First-principles data

Q: What does B3LYP-D4/C-PCM with 12 explicit outer waters give for [Co(HPO₄)(H₂O)₅]⁺ dissolved in water (octahedral, singlet, ligand bound by 1 phosphoryl O, protonated at phosphoryl O; ligand, in any protonation state: phosphate)?
A: The Co–O(ligand phosphoryl) bond distance (mean) is 1.895 Å, the Co–water bond distance (avg.) is 1.927 Å, the number of solute–H···OH₂ hydrogen bonds to the outer waters is 9 and the H-bond count with outer waters (solute as acceptor) is 5.

Task: estimate the B3LYP-D4/C-PCM with 12 explicit outer waters result for the Co(P₂O₇)(H₂O)₄²⁻ ion in water solution (octahedral, quartet, ligand bound by 2 phosphoryl O; ligand, in any protonation state: pyrophosphate).
Answer: Co–O(ligand phosphoryl) bond distance (mean) 2.077 Å, Co–water bond distance (avg.) 2.164 Å, number of solute–H···OH₂ hydrogen bonds to the outer waters 4 and H-bond count with outer waters (solute as acceptor) 11